orthorhombic PdK2O2 (Immm) was studied in HSE, where its calculated VBM–CBM gap equals 3.3 eV.

Within r²SCAN, orthorhombic V2MgO4 (Cmcm) is found to have a calculated VBM–CBM gap of 0.0 eV.

rock-salt InP (+2.4% axial strain in the [110] direction) was studied in GGA-PBEsol (remark: doubtful), where its strain-induced change in total energy equals 3.254 meV per atom.

Within r²SCAN, monoclinic Sn2Ge2SeSTe2 (Pm) is found to have a cell volume per atom of 28 Å³ per atom.